Calculated properties

[r²SCAN molecular dynamics] rearranged form of amorphous SiO2 with OH, then modified (added HF: 0.7 per nm²), recoil ejection of Si(OH)2 from the surface, kick along the outward normal to the group Si(OH)2 as a whole, which has 2 Si-O bonds to the surface and whose Si lies 2.52 Å below the highest atom, 1.45 nm² cell at 0 K, one trajectory after a recoil of 16.64 eV, the departing fragment being the kicked atoms with any ligands that hung on them, less any that have broken away (remark: a learned potential made the glass): normal-component kinetic energy of the leaving fragment at 82.78 fs = 1.76 eV, normal-component kinetic energy of the leaving fragment at 103.35 fs = 1.63 eV, normal-component kinetic energy of the leaving fragment at 130.93 fs = 1.06 eV, normal-component kinetic energy of the leaving fragment at 162.43 fs = 0.48 eV
[DFT-LDA] Hf₀.₅Zr₀.₅O₂ (polar orthorhombic, No. 29) doped with Ba and Ta on 3.12% and 6.25% of the cation sites respectively, fully relaxed (zero stress), one Zr₁₅Hf₁₄Ta₂BaO₆₄ SQS realization, single ferroelectric domain, Voigt axes 1 ∥ long lattice vector and 3 ∥ P counted from fluorite (remark: not checked against measurements): piezoelectric modulus e33 = -1.70 C m⁻², piezoelectric modulus e31 = -1.44 C m⁻², piezoelectric modulus e32 = -1.58 C m⁻², piezoelectric modulus e15 = -0.14 C m⁻², piezoelectric modulus e24 = 0.83 C m⁻²
[HSE06 hybrid DFT] MgO (space group Fm-3m), Tc on Mg's site, charge +3, spin 1, about D4h symmetry, nucleus: O with 1 Tc at 1.93 Å and 5 Mg at 2.18 to 2.36 Å, 1.93 Å from the atom with the most spin, mean of 4 alike: ¹⁷O HFC principal value Aii (lowest in magnitude) = 3.50 MHz, intermediate-magnitude principal value of the ¹⁷O hyperfine tensor = 6.56 MHz, largest-magnitude principal value of the ¹⁷O hyperfine tensor = -14.6 MHz, core contribution to the ¹⁷O Fermi contact term = 2.78 MHz
[HSE06 hybrid DFT] 4H-SiC, fluorine on the carbon site adjacent to vanadium on the silicon site, 4H polytype, charge +1, spin 3/2, on the hexagonal site of C and the quasi-cubic site of Si, about C1 symmetry, nucleus: F with 2 Si at 1.91 Å and 1 V at 2.05 Å, part of the defect, 2.05 Å from the atom with the most spin (remark: this charge is never the stable one; a state with opposed spins is lower; the ground state is unsure): local spin population from Voronoi analysis = 0.144 electrons, l = 0 projected spin population in the atom's PAW sphere = 0.009 electrons, site-projected net spin of p character (PAW sphere) = 0.029 electrons
[BEEF-vdW on rev-vdW-DF2 geometries] bare Co(0001) substrate, ordered monolayer of the carboxylic acid C19H38O2 (R-COOH → RCOO* + ½ H2, R = octadecyl), molecular coverage 3.81 nm⁻², 1 per periodic cell (remark: this kind of calculation missed its lab check; such changes were mostly too negative): ΔWF upon coating = -1.25 eV
[r2SCAN meta-GGA] Σ9 (221)[11̄0] symmetric tilt grain boundary in face-centred cubic Al with Pb replacing Al at the boundary, 1 Pb per 0.48 nm² of GB, tension ⊥ GB, 0 K, fixed lateral cell, 80-site bicrystal, min. lateral size 5.6 Å, GB–GB distance 14 Å (remark: a rearranged structure's, as it gave way in part first, so it may depend much on the loading steps): average lateral stress at the peak of the normal stress, tension taken as positive = 4.1 GPa, boundary shear stress at the highest normal stress = 0.5 GPa
[r2SCAN meta-GGA] a-GaZnO (Ga:Zn = 5:1), O atom (bonded to 2 Ga and 1 Zn; 2.30 Å from the defect) at an O vacancy with one H 4.0 Å away (charge +1; as H on metal; the missing O was bonded to 3 Ga; the metals nearest to the vacant site are Ga at 1.7 Å, Ga at 2.1 Å, Ga at 2.4 Å, Ga at 3.0 Å and Ga at 3.4 Å) (remark: not checked against measurements; a learned potential made the glass; includes a lasting rearrangement of the glass; without the cell's charged background, about 0.2 eV higher per unit of positive charge; with the core hole its sign may differ): O 1s BE shift (initial state only) vs. mean O BE of the defect-free film = 0.21 eV, initial-state O 1s core-level binding energy shift relative to the same atom in the defect-free structure = -0.23 eV
[DD-PBE0 on HSE06 geometries] wurtzite GaN (space group P63mc), Be on Ga's site next to Fe on Ga's site, charge 0, spin 3, about C1 symmetry, nucleus: N with 3 Ga at 1.94 Å, 3.83 Å from the atom with the most spin (remark: a state with opposed spins is lower; not HSE06's ground state): a_iso(¹⁴N) = 4.58 MHz, dipolar hyperfine coupling T of ¹⁴N (A∥ = A_iso + 2T) = 5.96 MHz, ¹⁴N nuclear quadrupole coupling constant = 4.33 MHz, local spin population from Voronoi analysis = 0.774 electrons
[LC-ωPBE-D3(BJ)/SMD//B3LYP-D4] acid hydrolysis of the In–As bond in the InAs cluster model InCl₂(H₂O)-AsH₂ by aqueous H₃O⁺, 3 more waters included explicitly, 1 mol dm⁻³ etchant, proceeds by hydrolysis (remark: this method missed its lab check; includes the metal's uptake of water; the metal may hold too few waters): free energy of transition state TS1 above the separated reactants, transfer of 2 H, 25 °C = 56.6 kJ/mol
[a mean-field microkinetic model on r²SCAN+rVV10//rev-vdW-DF2 (worse than guessing on published processes)] CoAl thermal ALD (CpCo(CO)2 → AlH(CH₃)₂) on Al/Co-terminated CoAl(110), doses: 10 Pa for 2 s then 100 Pa for 10 s, with 5 s purges (remark: this model missed its lab check; the model has no sink for the precursor's carbon, so any that stays limits growth; the slab's lower magnetic state isn't used; no growth of CoAl, with solid C favoured; that may be false, as this functional puts deposition too far uphill): net Al growth per cycle at 200 °C = 0.26 atoms/nm², net Co growth per cycle at 200 °C = 0.00 atoms/nm²
[r²SCAN on r²SCAN+rVV10 geometries] distorted cubic TaN(100) without adsorbates, N atom (bonded to 3 Si, and to Ta of the surface) of intact adsorbed trisilylamine, coverage = 0.65/nm2 (remark: the thin slab distorts; the surface is metastable, as it has a lower form; at best metastable, as a reacted form is lower; a bond of the surface opens): net Bader charge of the nitrogen atom in the ground state = -2.23 e, Bader charge of N with the core hole (hole charge included) = -1.72 e, Bader electrons gained by the adsorbate upon core-hole creation (overestimates the charge transfer) = 0.52
[a mean-field microkinetic model on rev-vdW-DF2 (worse than guessing on published processes)] thermal ALD of Ni on Ni(111) from Ni(tmeda)Cl₂, then B₂H₆, doses: 10 Pa for 2 s then 100 Pa for 10 s, with 5 s purges, tmeda: tetramethylethylenediamine (remark: this model missed its lab check; the model has no sink for the precursor's carbon, so any that stays limits growth; saturation is unsure, as dense layers rebuild the surface; no growth of Ni, with solid BN favoured; that may be false, as this functional puts deposition too far uphill): net Ni growth per cycle at 100 °C = 0.00 atoms/nm²
[detailed balance with unit sticking on RPBE//rev-vdW-DF2] Al(CH3)2Cp adsorbed on Al/Ru-terminated RuAl(110) (remark: the same calculation in rev-vdW-DF2 missed its lab check on binding energies; an adsorbate's ring lies on the surface, and has nearly left its metal; some starts fell apart, so it may be short-lived): log10 of the desorption rate constant in s⁻¹ at 200 °C = 9.7, log10 of the desorption rate constant in s⁻¹ at 300 °C = 11.6, log10 of the desorption rate constant in s⁻¹ at 400 °C = 12.9
[r²SCAN on HSE06 geometries] wurtzite AlN (space group P63mc), Ag on Al's site, charge 0, spin 1, about C1 symmetry, nucleus: Al with 4 N at 1.88 to 1.90 Å, 4.59 Å from the atom with the most spin: aluminum-27 nuclear quadrupole coupling eQV_zz/h = 3.07 MHz, local spin population from Voronoi analysis = 0.000 electrons
[r2SCAN meta-GGA] gallium vacancy in the vicinity of the interface between a pseudomorphic Al₀.₅Ga₀.₅N layer and GaN(0001), distance 4.1 Å into the Al₀.₅Ga₀.₅N from interface 1, Ga-face GaN(0001) against Al₀.₅Ga₀.₅N, site coordinated by 4 N (remark: one site in one model; one charge is only metastable; the defect moves or rebonds away from this site; a broken-symmetry spin state; the same calculation in HSE06 missed its lab check): +2/+1 CTL relative to the GaN VBM = -0.64 eV
[harmonic transition-state theory on r²SCAN+rVV10//rev-vdW-DF2] reaction Ni(dmap)* → Ni(CH3N(CH3)CH2C(CH3)O)* + H* on Al-terminated NiAl(100), dmap: 1-dimethylamino-2-propoxide (remark: the same calculation in rev-vdW-DF2 missed its lab check on barriers; the barrier may be too low, as DFT didn't follow the whole path): log10 k_fwd (s⁻¹) at 200 °C = 0.2, log10 k_fwd (s⁻¹) at 300 °C = 2.6, log10 k_fwd (s⁻¹) at 400 °C = 4.3, log10 of the reverse rate coefficient in s⁻¹ per surface site at 300 °C, for unit coverages of the reacting species = 3.4
[PBEsol on HSE06 geometries] c-BN, boron on the nitrogen site (B_N), charge 0, spin 1, about Cs symmetry, nucleus: B with 4 N at 1.56 to 1.57 Å, 3.97 Å from the atom with the most spin, mean of 4 alike (remark: the ground state is unsure): isotropic hyperfine parameter a for ¹¹B = 4.46 MHz, dipolar hyperfine coupling T of ¹¹B (A∥ = a_iso + 2T) = 1.12 MHz, boron-11 quadrupole coupling constant (QCC) = 0.14 MHz, local spin population from Voronoi analysis = 0.015 electrons
[harmonic transition-state theory on optB88-vdW//rev-vdW-DF2] MoI₄(ads) → MoI₃(ads) + I(ads) on Mo₃Si(110) (Si termination, H precoverage 14.8 nm⁻²), simulation cell of 1.35 nm² in the surface plane (remark: the same calculation in rev-vdW-DF2 missed its lab check on clean surfaces' barriers; the layer rearranges into a higher form than its reference, and a lower one may exist; may be too fast, as any rise to the separated fragments isn't counted): log10 of the reactive uptake coefficient at 300 °C, excluding site blocking by the layer = 0.0
[LAK on r²SCAN geometries] a-GaZnO (Ga:Zn = 1:1), Ga atom (bonded to 5 O; 3.60 Å from the defect) at an O vacancy holding one H (charge -1; as H on metal; the missing O was bonded to 2 Ga and 2 Zn; nearest metals Ga at 1.7 Å, Zn at 2.1 Å, Ga at 2.3 Å, Zn at 2.4 Å and Zn at 2.8 Å) (remark: such values missed their lab check; a learned potential made the glass; it may ionize in a larger cell; metals trap two of the electrons): C_Q(⁷¹Ga) = -15.6 MHz
[DFT (PBEsol)] cubic ZnS, diffusion of the In_Zn-Va_Zn complex, path: the lowest for long-range travel, charge -1 (remark: a rival form or path lies close; not checked against measurements): pressure derivative of the migration barrier, dE_m/dP = 1.6 Å^3, rate of change of the diffusion barrier with equibiaxial tensile strain in the (001) plane, lowest value over orientations = -38 meV/%, strain derivative of the migration barrier for biaxial strain in the (001) plane (tensile positive), maximum over orientations = 58 meV/%, lowest (signed) strain coefficient of the migration energy among orientations, under uniaxial tension along [110] = -20 meV/%, (∂Em/∂ε)_max over orientations, uniaxial stress along [110], tension positive = 49 meV/%
[r²SCAN+rVV10] hydroxylated rutile SnO₂ (110) surface with terminal and bridging OH densities of 4.7 and 4.7 nm⁻² respectively, reaction OH* + H2O2 → OOH* + H2O (surface group's replacement), 1.29 nm² slab cell (remark: sensitive to the slab's thickness): d(H–O) at the TS (bond formed) = 1.17 Å, d(Sn–O) at the TS (bond formed) = 2.42 Å, d(O–H) at the TS (bond cleaved) = 1.22 Å, d(Sn–O) at the TS (bond cleaved) = 2.43 Å, lower bound on the imaginary mode frequency at the first-order saddle point = 479 cm⁻¹
[RPBE//rev-vdW-DF2] reaction Ru(hfac)2(CO)2* → Ru(CF3C(O)CC(CF3)O)(hfac)(CO)2* + H* on Ru(0001) precovered with 23.9 B per nm², 1.59 nm² cell, hfac: hexafluoroacetylacetonate (remark: the barrier may be too high, as the path starts above the reactants' lowest state; the search may have missed a lower arrangement of the layer; the clean surface was searched harder than the layer): transition-state energy relative to that on the clean surface, both referenced to the gas phase = 0.04 eV
[HSE06 hybrid DFT] GaAlSb₂ (space group No. 115), scandium on the aluminum site (Sc_Al), chemically ordered alloy: Sc–Sb nearest-neighbour bond length for charge 0 = 2.81 Å, displacement of Sc from the lattice site in charge state 0 = 0.03 Å
[r2SCAN meta-GGA] bixbyite In2O3 (space group Ia-3), Zn on In's site next to a vacancy of In, on the In site with 6 O neighbours at a mean 2.18 Å and the In site with 6 O neighbours at a mean 2.19 Å, net spin 0 μB at charge -2 and 1 μB at charge -3, in a metastable form at charge -2 (remark: one charge is never the lowest (negative U); a lower electronic state was found; the pair isn't bound at some charges; one vibration describes it poorly; the host also self-traps holes; such barriers missed their lab check, and real ones can be far lower): ΔEb for hole capture, q = -3 (classical, from potential energy curves along the configuration coordinate) = 0.11 eV